Formula	Symmetry	Functional	Result
TaPt9Al2	P4/mmm	r2SCAN	resistivity times mean free path along worst axis 22.4 ×10⁻¹⁶ Ω m²
V6Mo3Ru	No. 11	r2SCAN	resistivity times mean free path along worst axis 10.6 ×10⁻¹⁶ Ω m²
Ba4La3YTe8	R-3m	r²SCAN+rVV10	resistivity times mean free path along worst axis 28.8 ×10⁻¹⁶ Ω m²
Ca5Zn6	No. 65	r2SCAN	resistivity times mean free path along worst axis 23.7 ×10⁻¹⁶ Ω m²
Y2IrZn	Amm2	r2SCAN	resistivity times mean free path along worst axis 27.8 ×10⁻¹⁶ Ω m²
Cr3Te2S2	No. 12	r2SCAN	resistivity times mean free path along worst axis 79.6 ×10⁻¹⁶ Ω m²; spin polarisation of current 100 %
TiNi15Zn4	No. 123	r2SCAN	resistivity times mean free path along worst axis 32.1 ×10⁻¹⁶ Ω m²; spin polarisation of current 19 %
ZrCo4Zn8	No. 139	r2SCAN	resistivity times mean free path along worst axis 26.3 ×10⁻¹⁶ Ω m²; spin polarisation of current 21 %
BaPtSbO6	No. 149	r2SCAN	resistivity times mean free path along worst axis 716 ×10⁻¹⁶ Ω m²; spin polarisation of current -100 %
La12Cu5Bi	Immm	r2SCAN	resistivity times mean free path along worst axis 37.5 ×10⁻¹⁶ Ω m²
Hf2MnAu	No. 123	r2SCAN	resistivity times mean free path along worst axis 60.5 ×10⁻¹⁶ Ω m²
La3AuGa3Ge2	No. 189	r2SCAN	resistivity times mean free path along worst axis 27.5 ×10⁻¹⁶ Ω m²
TiCuZn	No. 187	r2SCAN	resistivity times mean free path along worst axis 28.6 ×10⁻¹⁶ Ω m²
Mg3Ag4Al2	No. 12	r2SCAN	resistivity times mean free path along worst axis 15.2 ×10⁻¹⁶ Ω m²
Ca5Al2	No. 166	r2SCAN	resistivity times mean free path along worst axis 127 ×10⁻¹⁶ Ω m²
Cu4Au4Zn	I4/mmm	r2SCAN	resistivity times mean free path along worst axis 11.0 ×10⁻¹⁶ Ω m²
Hf3Ni12Zn	No. 123	r2SCAN	resistivity times mean free path along worst axis 155 ×10⁻¹⁶ Ω m²; spin polarisation of current -5 %
La2Rh4AgSn3	P-4m2	r2SCAN	resistivity times mean free path along worst axis 33.4 ×10⁻¹⁶ Ω m²
FeRhSbO6	No. 163	r²SCAN+U	resistivity times mean free path along worst axis 105 ×10⁻¹⁶ Ω m²; spin polarisation of current -100 %
Mg6Pt5Cu	No. 10	r2SCAN	resistivity times mean free path along worst axis 18.4 ×10⁻¹⁶ Ω m²
ZrMnCoP2	No. 119	r2SCAN	resistivity times mean free path along worst axis 15.9 ×10⁻¹⁶ Ω m²
Zr2CuSb3	No. 115	r2SCAN	resistivity times mean free path along worst axis 56.5 ×10⁻¹⁶ Ω m²
Ca3Pt3Si	C2/m	r2SCAN	resistivity times mean free path along worst axis 43.8 ×10⁻¹⁶ Ω m²
TiWIr6	No. 123	r2SCAN	resistivity times mean free path along worst axis 14.1 ×10⁻¹⁶ Ω m²
Ba2PdCu3Sb4	No. 115	r2SCAN	resistivity times mean free path along worst axis 45.6 ×10⁻¹⁶ Ω m²
LaMg5Zn2	No. 71	r2SCAN	resistivity times mean free path along worst axis 19.3 ×10⁻¹⁶ Ω m²
Pd12PtSn3	P4/mmm	r2SCAN	resistivity times mean free path along worst axis 37.9 ×10⁻¹⁶ Ω m²
Y2NiGa3	Pmm2	r2SCAN	resistivity times mean free path along worst axis 41.7 ×10⁻¹⁶ Ω m²
MgAu4Zn2	No. 139	r2SCAN	resistivity times mean free path along worst axis 14.4 ×10⁻¹⁶ Ω m²
W2PdPt3	No. 25	r2SCAN	resistivity times mean free path along worst axis 23.2 ×10⁻¹⁶ Ω m²
MnFeRhAl	No. 115	r2SCAN	resistivity times mean free path along worst axis 37.2 ×10⁻¹⁶ Ω m²; spin polarisation of current 34 %
Pt2NiAl	I4/mmm	r2SCAN	resistivity times mean free path along worst axis 11.6 ×10⁻¹⁶ Ω m²; spin polarisation of current 50 %